Computed values

* PtPdFe2 [Cmmm]: r²SCAN interband ε2 (3 eV) 15, interband ε2 (5 eV) 6.6
* KLiMnCO7P [P2_1]: r2SCAN+U shifted to the HSE06 gap refractive index at long wavelengths 1.63, electronic permittivity 2.66, refractive index at 589 nm 1.66, birefringence at long wavelengths 0.118, birefringence at 589 nm 0.140, Abbe number 25